Task: estimate the Boltzmann equation in r2SCAN+U, with Se's mass set to 32.1 result for NiSeO4 (Cmcm) (temperature: 300, mass of: Se, mass: 32.1) (remark: without scattering by spins).
Answer: mean lattice thermal conductivity at 300 K by the Boltzmann equation in r2SCAN+U, with one element's mass changed 11.08 W/(m K), lattice thermal conductivity in its best direction at 300 K by the Boltzmann equation in r2SCAN+U, with one element's mass changed 14.05 W/(m K), lattice thermal conductivity in its worst direction at 300 K by the Boltzmann equation in r2SCAN+U, with one element's mass changed 9.22 W/(m K), ratio of the best direction's lattice thermal conductivity to the worst's at 300 K by the Boltzmann equation in r2SCAN+U, with one element's mass changed 1.52, mean lattice thermal conductivity with one isotope of each element at 300 K by the Boltzmann equation in r2SCAN+U, with one element's mass changed 11.27 W/(m K) and lattice thermal conductivity along a at 300 K by the Boltzmann equation in r2SCAN+U, with one element's mass changed 14.05 W/(m K)

Q: What does Boltzmann equation in r2SCAN+U, with O's mass set to 4 give for Ba1 Ni1 O6 Sr1 W1 (F-43m) (temperature: 300, mass of: O, mass: 4.0) (remark: without scattering by spins)?
A: The mean lattice thermal conductivity at 300 K by the Boltzmann equation in r2SCAN+U, with one element's mass changed is 3.97 W/(m K), the lattice thermal conductivity in its best direction at 300 K by the Boltzmann equation in r2SCAN+U, with one element's mass changed is 3.97 W/(m K), the lattice thermal conductivity in its worst direction at 300 K by the Boltzmann equation in r2SCAN+U, with one element's mass changed is 3.97 W/(m K), the ratio of the best direction's lattice thermal conductivity to the worst's at 300 K by the Boltzmann equation in r2SCAN+U, with one element's mass changed is 1.00, the mean lattice thermal conductivity with one isotope of each element at 300 K by the Boltzmann equation in r2SCAN+U, with one element's mass changed is 3.99 W/(m K) and the lattice thermal conductivity along a at 300 K by the Boltzmann equation in r2SCAN+U, with one element's mass changed is 3.97 W/(m K).

Q: What does Boltzmann equation in r2SCAN+U, with U's mass set to 58.7 give for Cr2 O6 U1 (P-31m) (temperature: 300, grain: 20, mass of: U, mass: 58.7) (remark: without scattering by spins)?
A: The mean lattice thermal conductivity at 300 K by the Boltzmann equation in r2SCAN+U, with one element's mass changed is 30.96 W/(m K), the lattice thermal conductivity in its best direction at 300 K by the Boltzmann equation in r2SCAN+U, with one element's mass changed is 31.41 W/(m K), the lattice thermal conductivity in its worst direction at 300 K by the Boltzmann equation in r2SCAN+U, with one element's mass changed is 30.07 W/(m K), the ratio of the best direction's lattice thermal conductivity to the worst's at 300 K by the Boltzmann equation in r2SCAN+U, with one element's mass changed is 1.04, the mean lattice thermal conductivity with one isotope of each element at 300 K by the Boltzmann equation in r2SCAN+U, with one element's mass changed is 31.20 W/(m K) and the lattice thermal conductivity along a at 300 K by the Boltzmann equation in r2SCAN+U, with one element's mass changed is 31.41 W/(m K).

Q: What does Boltzmann equation in r2SCAN+U, with Sr's mass set to 40.1 give for Cu3 O4 Sr1 (Pm-3n) (temperature: 300, mass of: Sr, mass: 40.1) (remark: without scattering by spins)?
A: The mean lattice thermal conductivity at 300 K by the Boltzmann equation in r2SCAN+U, with one element's mass changed is 12.41 W/(m K), the lattice thermal conductivity in its best direction at 300 K by the Boltzmann equation in r2SCAN+U, with one element's mass changed is 12.41 W/(m K), the lattice thermal conductivity in its worst direction at 300 K by the Boltzmann equation in r2SCAN+U, with one element's mass changed is 12.41 W/(m K), the ratio of the best direction's lattice thermal conductivity to the worst's at 300 K by the Boltzmann equation in r2SCAN+U, with one element's mass changed is 1.00, the mean lattice thermal conductivity with one isotope of each element at 300 K by the Boltzmann equation in r2SCAN+U, with one element's mass changed is 12.57 W/(m K) and the lattice thermal conductivity along a at 300 K by the Boltzmann equation in r2SCAN+U, with one element's mass changed is 12.41 W/(m K).

Task: estimate the Boltzmann equation in r2SCAN+U, with O's mass set to 162 result for O1 V1 (Pmmn) (temperature: 300, mass of: O, mass: 162.0) (remark: without scattering by spins).
Answer: mean lattice thermal conductivity at 300 K by the Boltzmann equation in r2SCAN+U, with one element's mass changed 27.86 W/(m K), lattice thermal conductivity in its best direction at 300 K by the Boltzmann equation in r2SCAN+U, with one element's mass changed 30.21 W/(m K), lattice thermal conductivity in its worst direction at 300 K by the Boltzmann equation in r2SCAN+U, with one element's mass changed 25.16 W/(m K), ratio of the best direction's lattice thermal conductivity to the worst's at 300 K by the Boltzmann equation in r2SCAN+U, with one element's mass changed 1.20, mean lattice thermal conductivity with one isotope of each element at 300 K by the Boltzmann equation in r2SCAN+U, with one element's mass changed 27.99 W/(m K) and lattice thermal conductivity along a at 300 K by the Boltzmann equation in r2SCAN+U, with one element's mass changed 30.21 W/(m K)

Task: estimate the Boltzmann equation in r2SCAN+U, with Mo's mass set to 183.8 result for WMoO4 (Cmmm) (temperature: 300, mass of: Mo, mass: 183.8) (remark: without scattering by spins).
Answer: mean lattice thermal conductivity at 300 K by the Boltzmann equation in r2SCAN+U, with one element's mass changed 41.65 W/(m K), lattice thermal conductivity in its best direction at 300 K by the Boltzmann equation in r2SCAN+U, with one element's mass changed 65.59 W/(m K), lattice thermal conductivity in its worst direction at 300 K by the Boltzmann equation in r2SCAN+U, with one element's mass changed 29.43 W/(m K), ratio of the best direction's lattice thermal conductivity to the worst's at 300 K by the Boltzmann equation in r2SCAN+U, with one element's mass changed 2.23, mean lattice thermal conductivity with one isotope of each element at 300 K by the Boltzmann equation in r2SCAN+U, with one element's mass changed 44.45 W/(m K) and lattice thermal conductivity along a at 300 K by the Boltzmann equation in r2SCAN+U, with one element's mass changed 29.93 W/(m K)

Q: What does Boltzmann equation in r2SCAN+U, with Li's mass set to 1 give for Cu1 F6 K2 Li1 (Fm-3m) (temperature: 300, mass of: Li, mass: 1.0) (remark: without scattering by spins)?
A: The mean lattice thermal conductivity at 300 K by the Boltzmann equation in r2SCAN+U, with one element's mass changed is 3.00 W/(m K), the lattice thermal conductivity in its best direction at 300 K by the Boltzmann equation in r2SCAN+U, with one element's mass changed is 3.00 W/(m K), the lattice thermal conductivity in its worst direction at 300 K by the Boltzmann equation in r2SCAN+U, with one element's mass changed is 3.00 W/(m K), the ratio of the best direction's lattice thermal conductivity to the worst's at 300 K by the Boltzmann equation in r2SCAN+U, with one element's mass changed is 1.00, the mean lattice thermal conductivity with one isotope of each element at 300 K by the Boltzmann equation in r2SCAN+U, with one element's mass changed is 3.00 W/(m K) and the lattice thermal conductivity along a at 300 K by the Boltzmann equation in r2SCAN+U, with one element's mass changed is 3.00 W/(m K).

Q: What does Boltzmann equation in r2SCAN+U, with Ba's mass set to 87.6 give for Ba1 Cu1 O6 Se2 (C2/c) (temperature: 300, mass of: Ba, mass: 87.6) (remark: without scattering by spins)?
A: The mean lattice thermal conductivity at 300 K by the Boltzmann equation in r2SCAN+U, with one element's mass changed is 1.58 W/(m K), the lattice thermal conductivity in its best direction at 300 K by the Boltzmann equation in r2SCAN+U, with one element's mass changed is 1.98 W/(m K), the lattice thermal conductivity in its worst direction at 300 K by the Boltzmann equation in r2SCAN+U, with one element's mass changed is 0.88 W/(m K), the ratio of the best direction's lattice thermal conductivity to the worst's at 300 K by the Boltzmann equation in r2SCAN+U, with one element's mass changed is 2.25, the mean lattice thermal conductivity with one isotope of each element at 300 K by the Boltzmann equation in r2SCAN+U, with one element's mass changed is 1.59 W/(m K) and the lattice thermal conductivity along a at 300 K by the Boltzmann equation in r2SCAN+U, with one element's mass changed is 1.16 W/(m K).

Task: estimate the Boltzmann equation in r2SCAN+U, with La's mass set to 40 result for CaLaMnNbO6 (Pc) (temperature: 300, mass of: La, mass: 40.0) (remark: without scattering by spins).
Answer: mean lattice thermal conductivity at 300 K by the Boltzmann equation in r2SCAN+U, with one element's mass changed 2.86 W/(m K), lattice thermal conductivity in its best direction at 300 K by the Boltzmann equation in r2SCAN+U, with one element's mass changed 3.03 W/(m K), lattice thermal conductivity in its worst direction at 300 K by the Boltzmann equation in r2SCAN+U, with one element's mass changed 2.64 W/(m K), ratio of the best direction's lattice thermal conductivity to the worst's at 300 K by the Boltzmann equation in r2SCAN+U, with one element's mass changed 1.15, mean lattice thermal conductivity with one isotope of each element at 300 K by the Boltzmann equation in r2SCAN+U, with one element's mass changed 2.86 W/(m K) and lattice thermal conductivity along a at 300 K by the Boltzmann equation in r2SCAN+U, with one element's mass changed 2.95 W/(m K)

Q: What does Boltzmann equation in r2SCAN+U, with Bi's mass set to 55.9 give for mullite-type Bi2Fe4O9 (temperature: 300, grain: 50, mass of: Bi, mass: 55.9) (remark: without scattering by spins)?
A: The mean lattice thermal conductivity at 300 K by the Boltzmann equation in r2SCAN+U, with one element's mass changed is 4.02 W/(m K), the mean lattice thermal conductivity with one isotope of each element at 300 K by the Boltzmann equation in r2SCAN+U, with one element's mass changed is 4.04 W/(m K) and the mean lattice thermal conductivity in grains of 50 nm at 300 K by the Boltzmann equation in r2SCAN+U, with one element's mass changed is 2.39 W/(m K).

Q: What does Boltzmann equation in r2SCAN+U, with Ba's mass set to 55 give for 9R-BaMnO3 (temperature: 300, mass of: Ba, mass: 55.0) (remark: without scattering by spins)?
A: The mean lattice thermal conductivity at 300 K by the Boltzmann equation in r2SCAN+U, with one element's mass changed is 7.84 W/(m K), the lattice thermal conductivity in its best direction at 300 K by the Boltzmann equation in r2SCAN+U, with one element's mass changed is 8.58 W/(m K), the lattice thermal conductivity in its worst direction at 300 K by the Boltzmann equation in r2SCAN+U, with one element's mass changed is 7.47 W/(m K), the ratio of the best direction's lattice thermal conductivity to the worst's at 300 K by the Boltzmann equation in r2SCAN+U, with one element's mass changed is 1.15, the mean lattice thermal conductivity with one isotope of each element at 300 K by the Boltzmann equation in r2SCAN+U, with one element's mass changed is 7.86 W/(m K) and the lattice thermal conductivity along a at 300 K by the Boltzmann equation in r2SCAN+U, with one element's mass changed is 7.47 W/(m K).

Q: What does Boltzmann equation in r2SCAN+U, with Y's mass set to 22.2 give for pyrochlore Y2Mn2O7 (temperature: 300, mass of: Y, mass: 22.2) (remark: without scattering by spins)?
A: The mean lattice thermal conductivity at 300 K by the Boltzmann equation in r2SCAN+U, with one element's mass changed is 9.27 W/(m K), the lattice thermal conductivity in its best direction at 300 K by the Boltzmann equation in r2SCAN+U, with one element's mass changed is 9.27 W/(m K), the lattice thermal conductivity in its worst direction at 300 K by the Boltzmann equation in r2SCAN+U, with one element's mass changed is 9.27 W/(m K), the ratio of the best direction's lattice thermal conductivity to the worst's at 300 K by the Boltzmann equation in r2SCAN+U, with one element's mass changed is 1.00, the mean lattice thermal conductivity with one isotope of each element at 300 K by the Boltzmann equation in r2SCAN+U, with one element's mass changed is 9.28 W/(m K) and the lattice thermal conductivity along a at 300 K by the Boltzmann equation in r2SCAN+U, with one element's mass changed is 9.27 W/(m K).

Q: What does Boltzmann equation in r2SCAN+U, with Hg's mass set to 58.9 give for Fe2 Hg1 O4 (Fd-3m) (temperature: 300, mass of: Hg, mass: 58.9) (remark: without scattering by spins)?
A: The mean lattice thermal conductivity at 300 K by the Boltzmann equation in r2SCAN+U, with one element's mass changed is 5.03 W/(m K), the lattice thermal conductivity in its best direction at 300 K by the Boltzmann equation in r2SCAN+U, with one element's mass changed is 5.03 W/(m K), the lattice thermal conductivity in its worst direction at 300 K by the Boltzmann equation in r2SCAN+U, with one element's mass changed is 5.03 W/(m K), the ratio of the best direction's lattice thermal conductivity to the worst's at 300 K by the Boltzmann equation in r2SCAN+U, with one element's mass changed is 1.00, the mean lattice thermal conductivity with one isotope of each element at 300 K by the Boltzmann equation in r2SCAN+U, with one element's mass changed is 5.04 W/(m K) and the lattice thermal conductivity along a at 300 K by the Boltzmann equation in r2SCAN+U, with one element's mass changed is 5.03 W/(m K).

Task: estimate the Boltzmann equation in r2SCAN+U, with Mn's mass set to 24.3 result for Mg8 Mn3 O11 (R-3m) (temperature: 300, mass of: Mn, mass: 24.3) (remark: without scattering by spins).
Answer: mean lattice thermal conductivity at 300 K by the Boltzmann equation in r2SCAN+U, with one element's mass changed 21.85 W/(m K), lattice thermal conductivity in its best direction at 300 K by the Boltzmann equation in r2SCAN+U, with one element's mass changed 22.63 W/(m K), lattice thermal conductivity in its worst direction at 300 K by the Boltzmann equation in r2SCAN+U, with one element's mass changed 20.29 W/(m K), ratio of the best direction's lattice thermal conductivity to the worst's at 300 K by the Boltzmann equation in r2SCAN+U, with one element's mass changed 1.12, mean lattice thermal conductivity with one isotope of each element at 300 K by the Boltzmann equation in r2SCAN+U, with one element's mass changed 22.99 W/(m K) and lattice thermal conductivity along a at 300 K by the Boltzmann equation in r2SCAN+U, with one element's mass changed 22.63 W/(m K)

Q: What does Boltzmann equation in r2SCAN+U, with Mg's mass set to 58.7 give for F6 Mg1 Ni2 (P42/mnm) (temperature: 300, grain: 20, mass of: Mg, mass: 58.7) (remark: without scattering by spins)?
A: The mean lattice thermal conductivity at 300 K by the Boltzmann equation in r2SCAN+U, with one element's mass changed is 15.53 W/(m K), the lattice thermal conductivity in its best direction at 300 K by the Boltzmann equation in r2SCAN+U, with one element's mass changed is 20.07 W/(m K), the lattice thermal conductivity in its worst direction at 300 K by the Boltzmann equation in r2SCAN+U, with one element's mass changed is 13.26 W/(m K), the ratio of the best direction's lattice thermal conductivity to the worst's at 300 K by the Boltzmann equation in r2SCAN+U, with one element's mass changed is 1.51, the mean lattice thermal conductivity with one isotope of each element at 300 K by the Boltzmann equation in r2SCAN+U, with one element's mass changed is 15.88 W/(m K) and the lattice thermal conductivity along a at 300 K by the Boltzmann equation in r2SCAN+U, with one element's mass changed is 13.26 W/(m K).

Task: estimate the Boltzmann equation in r2SCAN+U, with Bi's mass set to 87.6 result for rhombohedral BiFeO3 (R3c) (temperature: 300, mass of: Bi, mass: 87.6) (remark: without scattering by spins).
Answer: mean lattice thermal conductivity at 300 K by the Boltzmann equation in r2SCAN+U, with one element's mass changed 4.09 W/(m K), lattice thermal conductivity in its best direction at 300 K by the Boltzmann equation in r2SCAN+U, with one element's mass changed 4.11 W/(m K), lattice thermal conductivity in its worst direction at 300 K by the Boltzmann equation in r2SCAN+U, with one element's mass changed 4.08 W/(m K), ratio of the best direction's lattice thermal conductivity to the worst's at 300 K by the Boltzmann equation in r2SCAN+U, with one element's mass changed 1.01, mean lattice thermal conductivity with one isotope of each element at 300 K by the Boltzmann equation in r2SCAN+U, with one element's mass changed 4.09 W/(m K) and lattice thermal conductivity along a at 300 K by the Boltzmann equation in r2SCAN+U, with one element's mass changed 4.08 W/(m K)